rhombohedral Al₆Ge₅ (R3̄c, No. 167) by r²SCAN+rVV10 -> density 3.97 g/cm³, energy above competing phases 47 meV/atom, cohesive energy 3.84 eV/atom
rhombohedral NaNdO₂ (R3̄m, No. 166) by r2SCAN -> density 5.38 g/cm³, energy above competing phases 41 meV/atom
AgCu2PSe4 (I-42m) by r2SCAN -> density 5.55 g/cm³, energy above competing phases 0 meV/atom, cohesive energy 3.21 eV/atom
tetragonal FeGa₂Al₆ (I4/mmm, No. 139) by r2SCAN -> density 4.28 g/cm³, energy above competing phases 111 meV/atom, cohesive energy 3.54 eV/atom, states at Fermi level 0.38 per eV per atom